* elementary step N₂O* → N₂* + O* on PF₃-covered Ir(111) with 2.9 preadsorbed PF₃ per nm², surface cell area 1.03 nm²: rev-vdW-DF2 length of the breaking N-O bond in the transition state 1.51 angstrom, magnitude of the TS imaginary frequency with the slab atoms held fixed 433 1/cm, net adsorbate charge at the transition state from Bader analysis -0.73 e, ΔZPE‡ (forward) -0.03 eV